Simulation summary

* β′-AgZn: RPBE (remark: not checked against measurements) ballistic conductance per unit area across the (001) plane 0.886 ×10¹⁵ S/m², ballistic conductance per unit area across the (110) plane 0.863 ×10¹⁵ S/m², ballistic conductance per unit area across the (111) plane 0.914 ×10¹⁵ S/m², ⟨G/A⟩ in the ballistic limit, averaged over all plane normals 0.884 ×10¹⁵ S/m²
* an O vacancy in amorphous InGaZnO4 of low density (5.53 g/cm³), 168-atom sample no. 5: HSE06 (relaxed in HSE06) (remark: a learned potential made the glass; not checked against measurements; corrected for the glass's own relaxation) long-range Em from the lowest-energy site in the +2 charge state 1.52 eV
* pristine m-HfO2(001), ordered monolayer of the amine C12H27N (R-NH2 → RNH2*, R = dodecyl): BEEF-vdW on rev-vdW-DF2 geometries (remark: not checked against measurements; a small difference, which magnifies errors; at one density or more, includes a rearrangement of the surface) reaction energy per additional molecule as coverage goes from 2.53 to 3.79 nm⁻² (negative if favourable) -1.7 eV
* Sr2PbGe2 [Cmmm], at the r2SCAN equilibrium geometry, lattice constants ordered a < c < b: r2SCAN+SOC + Boltzmann transport with a constant mean free path (remark: the same calculation in r2SCAN missed its lab check; a component's sign depends on the scattering that is assumed) ordinary Hall coefficient for B ∥ a and ωcτ ≪ 1 at 295 K (RH < 0 for electrons) 0.619 ×10⁻¹⁰ m³/C, ordinary Hall coefficient R0 at 295 K in a weak field parallel to b (negative for electron-like carriers) -0.863 ×10⁻¹⁰ m³/C, ordinary weak-field Hall coefficient at 295 K with the field along the c axis (negative for electron-like carriers) 7.68 ×10⁻¹⁰ m³/C, direction-averaged initial slope dρ_H/dB of the ordinary Hall resistivity at 295 K (negative if electron-like) 2.48 ×10⁻¹⁰ m³/C
* monoclinic ZrO2, missing oxygen atom neighboring nitrogen replacing oxygen (V_O–N_O), q = 0, S = 1/2, 4-fold and 3-fold coordinated O sites with mean Zr–O distances of 2.21 and 2.09 Å, approximate C1 symmetry: HSE06 total spin population on the N atoms 0.05 electrons, total spin population on the O atoms 0.26 electrons, total spin population on the Zr atoms 0.69 electrons
* the gas-phase reaction Sn(iPr-fmd)2 → Sn(iPr-fmd) + iPr-fmd, iPr-fmd: N,N'-diisopropylformamidinato: a collision-limit estimate on PBE0-D3(BJ) (remark: not checked against measurements) maximum possible log10 k∞ at 200 °C, k∞ in s⁻¹ -11.0, maximum possible log10 k∞ at 300 °C, k∞ in s⁻¹ -5.4, maximum possible log10 k∞ at 400 °C, k∞ in s⁻¹ -1.4
* amorphous indium gallium zinc oxide with an atomic ratio of In:Ga:Zn = 1:4:1, H atom (neighbours Ga at 1.87 Å (which has 4 O); nearest O at 2.55 and 2.75 Å; H at 0.908 Å) at an O vacancy holding two H (charge +1; as H2; the missing O was bonded to 1 In and 2 Ga; nearest metals Ga at 2.1 Å, In at 2.5 Å, Ga at 2.6 Å, Ga at 2.9 Å and Ga at 3.4 Å): HSE06 on r2SCAN geometries (remark: a learned potential made the glass; this form is never the stable one in HSE06) s-orbital spin population in the atom's PAW sphere 0.069 electrons
* gaseous SiCl2(OMe), name: dichloro(methoxo)silicon: r2SCAN-D4//ωB97X-D3(BJ) (remark: not checked against measurements) first vertical ionization energy 8.63 eV, ionization energy (adiabatic) 7.37 eV, VEA 1.20 eV, adiabatic electron affinity (AEA) 2.33 eV, E(neutral) − E(anion) at the anion's equilibrium geometry 3.24 eV
* amorphous In2O3 (a-In2O3), In atom (bonded to 5 O at 2.03 to 2.29 Å), sample 2, generated by quenching, no defect introduced: r²SCAN (remark: such values missed their lab check, which had only other elements; a learned potential made the glass) quadrupole coupling constant C_Q of ¹¹⁵In 268 MHz, η (EFG) 0.47
* gas-phase reaction BiH3 + H2O → BiH2(OH) + H2: ωB97M-V//PBE0-D3(BJ) (remark: not checked against measurements) enthalpy of reaction at 298 K 25.9 kJ/mol, reaction free energy at 298 K and 1 bar 30 kJ/mol, reaction free energy at 500 K and 1 bar 32 kJ/mol, reaction free energy at 700 K and 1 bar 33 kJ/mol
* interstitial La atom in organosilicate glass (SiCOH) with a single methyl group per Si, +1 charge state, average over supercells: HSE06 on r2SCAN geometries (remark: not checked against measurements; the glass is a bond-switching model; charge or spin leaves the guest in some cells; a saddle is unconfirmed; a lower path may be missing) Em for migration 10 Å away from the lowest-energy site 3.91 eV
* SiH* on Si-terminated Mo5Si3(110): RPBE//rev-vdW-DF2 (remark: the same calculation in rev-vdW-DF2 missed its lab check) formation energy w.r.t. SiH4(g) + H2(g) -0.20 eV
* LaPdSn [Pnma], r2SCAN-relaxed structure, b < a < c: r2SCAN+SOC ballistic conductance per unit area across the (001) plane 0.289 ×10¹⁵ S/m², ballistic conductance per unit area across the (100) plane 0.310 ×10¹⁵ S/m², ballistic conductance per unit area across the (010) plane 0.440 ×10¹⁵ S/m², ballistic conductance per unit area across the (110) plane 0.403 ×10¹⁵ S/m², ballistic conductance per unit area across the (101) plane 0.315 ×10¹⁵ S/m², ballistic conductance per unit area across the (011) plane 0.415 ×10¹⁵ S/m²
* H–Ge(100)(2×1) with one Ge–H bond per dimer atom, band of the symmetric Mo-O stretch of O bonded to Mo (one mode per cell) at the reacting site after the step Ge-H* + MoO2Cl2 → Ge-MoO2Cl* + HCl, 1.3 nm² supercell: r2SCAN+rVV10 (remark: not checked against measurements; this method's intensities are noisy on Si and Ge, and weak ones by twofold or more; the product may have lower forms) infrared band strength per cell for out-of-plane polarisation 61 km/mol
* gas-phase dissociative electron attachment e⁻ + MoCpH(CO) → MoCp(CO) + H⁻: ωB97M-V//ωB97X-D3(BJ) (remark: not checked against measurements; a ground state's spin is unsure) thermochemical threshold at 0 K 1.99 eV
* rutile TiO2 with 2 Er for Ti and 1 O vacancy in 16 formula units, lowest arrangement found, stress-free, space group P1, the ideal rutile cell's axes a ≤ b: PBEsol on r2SCAN+rVV10 geometries (remark: not checked against measurements; the rutile cell can't hold a distortion that may lower it) average oxygen Born charge along a -2.81 e, site-averaged b-axis Born effective charge of oxygen -2.80 e, mean cc component of the Born effective charge tensor of O -3.34 e
* SiFI(ads) → SiI(ads) + F(ads) on Si-terminated tetragonal MoSi2(112): harmonic transition-state theory on r2SCAN+rVV10//rev-vdW-DF2 (remark: the same calculation in rev-vdW-DF2 missed its lab check on barriers; the surface itself rearranges; no saddle was found on the path) 200 °C forward rate constant, log10(k/s⁻¹) 5.2, 300 °C forward rate constant, log10(k/s⁻¹) 6.7, 400 °C forward rate constant, log10(k/s⁻¹) 7.7, log10 of the reverse rate coefficient in s⁻¹ per surface site at 300 °C, for unit coverages of the reacting species 3.4
* amorphous oxide of In and Zn in the atomic ratio 1:3, O atom (bonded to 2 In and 2 Zn; 2.77 Å from the defect) at an O vacancy (charge +2; the missing O was bonded to 2 In and 2 Zn; nearest metals In at 2.1 Å, Zn at 2.6 Å, Zn at 2.6 Å, In at 2.7 Å and Zn at 3.2 Å): r²SCAN (remark: such values missed their lab check; a learned potential made the glass; includes a lasting rearrangement of the glass) oxygen-17 quadrupolar coupling C_Q 3.65 MHz, η (EFG) 0.89
* vapor-phase elimination of atomic Cl from ScHCl2 to give ScHCl: B2GP-PLYP-D3(BJ)//ωB97X-D3(BJ) (remark: not checked against measurements) bond dissociation energy (BDE) at 0 K 5.25 eV
* polar orthorhombic (Pca21) HfO2 with Zr on 75% of the cation sites, with the dopants filling adjacent cation planes in turn, normal to the polar phase's a axis, stress-free, Zr24Hf8O64 cell: PBEsol (remark: not checked against measurements) mean electronic dielectric constant 5.43
* gas-phase dissociative electron attachment e⁻ + BH2(NMe3) → BH(NMe3) + H⁻: r2SCAN-D4//ωB97X-D3(BJ) (remark: not checked against measurements; a ground state's spin is unsure) thermochemical threshold at 0 K 3.72 eV
* C/TiN(100) adlayer system with atomic C on the mixed N/Ti termination, 1.07 nm² surface supercell: rev-vdW-DF2 (remark: not checked against measurements) integral formation energy per adsorbate at 0.9 nm⁻², CH4(g)/H2(g) references 3.19 eV, integral formation energy per adsorbate at 3.7 nm⁻², CH4(g)/H2(g) references 3.26 eV
* Ca/Hf co-substituted wurtzite AlN with cation-site fractions of 8.33% Ca and 8.33% Hf, (0001) film, equibiaxial strain -3%, one SQS realization (Al40Ca4Hf4N48), single polarization domain: r²SCAN (remark: the same calculation in r2SCAN+rVV10 missed its lab check) d33,eff of a clamped film along the film normal 2.78 pm/V
* hydroxyl-covered (0001) face of alpha-Al2O3 with 15.3 bridged OH groups/nm², band of the skeletal bend at CH bonded to two C (mixed with the skeletal bend at C bonded to three C; one mode per cell) at the reacting site after the step O-H* + Hf(MeCp)2Me(OMe) → O-Hf(MeCp)2(OMe)* + CH4, 1.4 nm² supercell: PBEsol (remark: such values missed their lab check in r2SCAN+rVV10; the product may have lower forms) ν̃_harm 587 1/cm